Computed values

Q: What does BEEF-vdW on rescaled rev-vdW-DF2 geometries give for the (112) slab of tetragonal MoSi2 with one Ru atom substituted at the Mo site 1.1 Å below its Si-terminated surface (remark: the same calculation in rev-vdW-DF2 missed its lab check on pure metals)?
A: The ΔE_sub (Ru from Ru(s), Mo to Mo(s)) is -0.34 eV and the energy of segregation from the corresponding site 5.0 Å deep to this site (negative if favorable) is -0.38 eV.

Q: What does r²SCAN+rVV10 give for the reaction N-H* + HfCp2Me2 → N-Hf(C5H5)2Me* + CH4 (HfCp2Me2 = bis(cyclopentadienyl)dimethylhafnium) at a full inhibitor layer of acetylacetone (enol) (bound by Hacac + NH2* → C5H7O2* + NH3; 3.4 per nm²) on amorphous Si3N4 with 4.3 NH2 and 4.3 NH per 100 Å² of surface (1.16 nm² surface unit cell) (remark: not checked against measurements; from a constrained structure, not a true saddle; its edge-sharing tetrahedra may be unusually reactive; one patch of a glass that a learned potential made; the slab has a lower form)?
A: The transition-state energy referenced to the reactants at infinite separation is 7.35 eV, the ΔE‡ (from the adsorbed state) is 8.10 eV and the transition-state energy difference between the inhibited and uninhibited surfaces (inhibited − uninhibited, each at its best site) is 7.28 eV.

Q: What does r²SCAN+rVV10 give for antipolar orthorhombic (Pbca) Hf0.5Zr0.5O2 with Al on 6.25% of the cation sites and compensating vacancies on 1.56% of the O sites (clamped to the polar phase's (001) plane at -3% biaxial strain, in its own lowest orientation, one quasi-random Hf15Zr15Al2O63 cell)?
A: The average QTAIM atomic charge of Al is 2.59 e, the average QTAIM atomic charge of Hf is 2.72 e, the average QTAIM atomic charge of Zr is 2.68 e and the average QTAIM atomic charge of O is -1.37 e.

Q: What does DFT-r2SCAN give for an O vacancy holding one H (charge 0; as H on metal; the missing O was bonded to 5 Zn; nearest metals Zn at 2.0 Å, Zn at 2.2 Å, Zn at 2.2 Å, Zn at 2.4 Å and Zn at 2.4 Å) in amorphous GaZnO_x (Ga/Zn = 1/5) (remark: not checked against measurements; a learned potential made the glass; it may ionize in a larger cell; this form is never the stable one in HSE06)?
A: The RMS field spread σ_B of the whole In, Ga and H EPR hyperfine pattern about its center of gravity is 6.7 mT, the RMS field spread σ_B of the whole In, Ga and H EPR hyperfine pattern about its center of gravity (largest single-nucleus contribution excluded) is 2.0 mT and the participation ratio (PR) of the spin density as a fraction of a roughly 150-atom cell is 0.065.